Computed values

When the reaction Ru(EtCp)2 → Ru(EtCp)* + EtCp* (Ru(EtCp)2 = bis(ethylcyclopentadienyl)ruthenium) on Co(0001), with a full layer of H in fcc hollows (0.84 nm² cell) is calculated with r2SCAN+rVV10 (remark: an unconfirmed saddle), the Bader net atomic charge of the reacting Co at the saddle point is 0.29 e and the Bader net atomic charge of the reacting Ru at the saddle point is 0.66 e.
We ran r2SCAN+rVV10 on the reaction Ru(tmm)(CO)3 → C7H5O3Ru* + H* (by C-H scission, and then H2O leaves to the gas; Ru(tmm)(CO)3 = tricarbonyl(trimethylenemethane)ruthenium) at a full inhibitor layer of 3-hexyne (bound by hexyne + H* → C6H11*; 2.8 per nm²) on wurtzite CoO(0001) with 5.7 bridging OH per nm² (a model of native cobalt oxide) (1.40 nm² of surface per supercell) (remark: an unconfirmed saddle) and found that its Bader net atomic charge of the reacting Co at the saddle point is 1.23 e, its Bader net atomic charge of the reacting O at the saddle point is -1.22 e, its Bader net atomic charge of the reacting C at the saddle point is -0.45 e and its Bader net atomic charge of the reacting H at the saddle point is 0.45 e.